Computed values

When a neutral Ag vacancy in Mg6Ag2Ga (P-3m1) (36-atom cell) is calculated with HSE06, the DOS near EF (about ±0.4 eV) is 0.266 states/eV per atom.

When a neutral vacant indium site (Va(In)) in ordered CuIn0.5Al0.5O2 (C2/m, #12) (periodic cell with 32 atoms) is calculated with HSE06, the calculated largest spacing between adjacent energy levels near the Fermi level is 1.236 eV, the calculated energy gap between occupied and unoccupied states is 0.000 eV, the M_tot per cell is 3 μB and the maximum local spin moment is 0.448 μB.

We ran rVV10 on a lead atom occupying a gallium lattice site (Pb(Ga)) (site 4 of 5) in ordered In0.375Ga0.625Se (P3m1, #156) (1 of 15 replaced) (remark: doubtful) and found that its M_tot per cell is 0.333 μB and its maximum local spin moment is 0.041 μB.

When the neutral zinc self-interstitial (Zn(i)) in AlMg6Zn (C2/m, #12) (32-site supercell, all Δμ = 0 relative to the elemental phases) is calculated with HSE06 (remark: doubtful: it includes the strain energy of another functional's geometry), the defect formation enthalpy ΔHf is 1.08 eV.

When IrO4Ti (I4_1md, #109) is calculated with r2SCAN+D3(BJ), the V/N is 10.5 Å^3/atom.

We ran TM on As2InK2Li(010) (Cmce, #64) (7.8 Å thick layer) and found that its electron affinity χ is 1.32 eV.

We ran BEEF-vdW on ordered Y2NiAl0.75Ga0.25 (I4/mmm, #139) (remark: doubtful: it includes the strain energy of another functional's geometry) and found that its enthalpy of mixing ΔH_mix from the P4/mmm end members Y2NiGa and Y2NiAl is 1.643 meV atom⁻¹.

We ran PET-MAD-S 1.6 (machine-learned potential) on AlNaSe2(001) (C2/m, #12) (11.3 Å thick layer) and found that its surface formation energy is 0.47 J/m2.

When a neutral copper-on-tin antisite (Cu(Sn)) in CuGaO4Sn2 (C2/m, #12) (32-site supercell, all Δμ = 0 relative to the elemental phases) is calculated with BEEF-vdW (remark: doubtful: it includes the strain energy of another functional's geometry), the defect formation enthalpy ΔHf is 1.78 eV.

We ran LDA on Ag8Ni(110) (I4/mmm, #139) (6.0 Å thick layer) (remark: doubtful: it includes the strain energy of another functional's geometry) and found that its surface formation energy is 1.41 J/m2.

We ran PBEsol on Ag5MgPd6(010) (Cmmm, #65) (12.0 Å thick layer) and found that its WF is 4.86 eV.

We ran r2SCAN+SOC on N9W8Zn (R3m, #160) (small pair separation) (remark: doubtful: the average over energy may be far from the value at the Fermi level itself, and can even change the other way) and found that its DOS near EF (about ±0.4 eV) is 0.391 states/eV per atom.

When W3Te4 (R-3) is calculated with r2SCAN+rVV10 (remark: doubtful: it includes the strain energy of another functional's geometry), the ΔEf is -0.05 eV/atom.

We ran LDA on the neutral molybdenum self-interstitial (Mo(i)) in MoS2TaTe2 (Pm, #6) (periodic cell with 24 atoms) (remark: doubtful: the cells may differ in a second way, such as a distortion that only some of them made, so their differences needn't come from the stated change) and found that its DOS near EF (about ±0.4 eV) is 0.418 states/eV per atom.

We ran HSE06 on Pb substituting for Hf in Hf2Zr5NbN8 (P2/m) (1 in 4) and found that its DOS near EF (about ±0.4 eV) is 0.235 states/eV per atom.

When C2SeSnV4(11-20) (P-6m2, #187) (7.7 Å thick layer) is calculated with HSE06, the WF is 4.25 eV.